Simulation summary

Mg2ScPd3 (P4/mmm), +3% uniaxial strain along [110], other dimensions held by hybrid DFT (HSE06) (remark: without LO-TO splitting) -> top optical phonon 305 cm-1
Ga2ZnCuLa (I-4m2, #119) by DFT (PBEsol) (remark: without LO-TO splitting) -> top optical phonon 215 cm-1
CoLi2Ba2O2Se2 (I4/mmm, #139) by PET-OMat-S (machine-learned potential) (remark: doubtful: it relaxed to a cell whose proportions differ from the given one's by over 8%; without LO-TO splitting) -> top optical phonon 404 cm-1
LaFCl2 (C2/c, #15), on the lattice of TbFCl2 by SevenNet-0 (machine-learned potential) (remark: without LO-TO splitting) -> top optical phonon 483 cm-1
Fe2MnTi3 (P4/mmm, #123), at 8 GPa by PET-OMat-S (machine-learned potential) (remark: without LO-TO splitting) -> top optical phonon 380 cm-1
Hg2Mg2SeTe3 (P3m1, #156), on the lattice of Cd2Hg2SeTe3 by MACE-MPA-0 (machine-learned potential) (remark: without LO-TO splitting) -> top optical phonon 242 cm-1
Sn2ZnY (P4/nmm, #129) by DFT-LDA (remark: without LO-TO splitting) -> top optical phonon 199 cm-1
Hf3Ru2Pt (P4/mmm) by DFT (r2SCAN) (remark: without LO-TO splitting) -> top optical phonon 192 cm-1
IrCrTa2 (P4/mmm, #123), at 4 GPa by hybrid DFT (HSE06) (remark: without LO-TO splitting) -> top optical phonon 303 cm-1
ordered Hf0.25Zr0.75P (Pm-3m, #221) by PET-OMAD-S (machine-learned potential) (remark: without LO-TO splitting) -> top optical phonon 355 cm-1
TlSbF6 (C2/m, #12) by DFT (PBEsol) (remark: without LO-TO splitting) -> top optical phonon 611 cm-1
Bi2Mn (Pnnm, #58) by DFT (PBEsol) (remark: not the ground state; without LO-TO splitting) -> top optical phonon 220 cm-1
AlGa2In2P5 (I-4m2, #119), on the lattice of In2Ga2AlAs5 by DFT (PBEsol) (remark: without LO-TO splitting) -> top optical phonon 383 cm-1
Cd4SSeTe2 (R3m, #160), +1% biaxial strain in the (0001) plane, other dimensions held by hybrid DFT (HSE06) (remark: without LO-TO splitting) -> top optical phonon 263 cm-1
V3N (P6322, #182) by DFT (r2SCAN) (remark: without LO-TO splitting) -> top optical phonon 682 cm-1
WTa2Mo6 (P-31m) by DFT (PBEsol) (remark: without LO-TO splitting) -> top optical phonon 241 cm-1
Sn2La4Ca2ON (I4/mmm, #139) by hybrid DFT (HSE06) (remark: without LO-TO splitting) -> top optical phonon 345 cm-1
Ti (P6/mmm, #191), +1.2% uniaxial strain along [1-100] by SG4 (remark: without LO-TO splitting) -> top optical phonon 224 cm-1
Mo2WTa3 (P4/mmm, #123) by hybrid DFT (HSE06) (remark: without LO-TO splitting) -> top optical phonon 233 cm-1
SnCu3 (P63/mmc, #194), +1.5% shear strain between [1-100] and [11-20] by PET-OMAD-S (machine-learned potential) (remark: without LO-TO splitting) -> top optical phonon 221 cm-1
ScLaO2Te (I4mm, #107) by DFT (r2SCAN) (remark: without LO-TO splitting) -> top optical phonon 473 cm-1
Mo2BGa (P63/mmc, #194) by PET-OMat-S (machine-learned potential) (remark: without LO-TO splitting) -> top optical phonon 652 cm-1
bismuthinite (Bi2S3) (Pnma, #62) by rVV10 (remark: without LO-TO splitting) -> top optical phonon 279 cm-1
PtSnHfSe6 (R3, #146) by PET-OMat-S+D3(BJ) (machine-learned potential) (remark: without LO-TO splitting) -> top optical phonon 224 cm-1
ordered AlP0.6As0.4 (C2, #5) by DFT (r2SCAN) (remark: without LO-TO splitting) -> top optical phonon 431 cm-1
In2CaGe2 (P-3m1, #164) by PET-OMAD-S (machine-learned potential) (remark: without LO-TO splitting) -> top optical phonon 200 cm-1
TiBC (P63/mmc, #194) by PET-OMat-S (machine-learned potential) (remark: without LO-TO splitting) -> top optical phonon 950 cm-1
TiBi2PbO6 (R3, #146) by hybrid DFT (HSE06) (remark: without LO-TO splitting) -> top optical phonon 650 cm-1
IBrCl2 (P-1, #2), at 4 GPa by MACE-MPA-0+D3(BJ) (machine-learned potential) (remark: without LO-TO splitting) -> top optical phonon 318 cm-1
3C-OsBaO3, at 12 GPa by hybrid DFT (HSE06) (remark: without LO-TO splitting) -> top optical phonon 671 cm-1
Al2Ga2P3Sb (C2, #5), on the lattice of Ga2Al2As3Sb by DFT (PBEsol) (remark: without LO-TO splitting) -> top optical phonon 379 cm-1
Al3PtRhRu (Amm2, #38), -3% biaxial strain in the (001) plane by PET-OMAD-S (machine-learned potential) (remark: without LO-TO splitting) -> top optical phonon 390 cm-1